Calculated properties

| formula | space group | system | method | result |
|---|---|---|---|---|
| ordered Ta0.4Nb0.6As | C2/m, monoclinic | - | optB86b-vdW | density of states within about 0.2 eV of the Fermi energy 0.608 states/eV per atom |
| GeSiN2O | Cc, monoclinic | -1% uniaxial strain along [010] | BLYP | calculated electronic band gap 3.3 eV |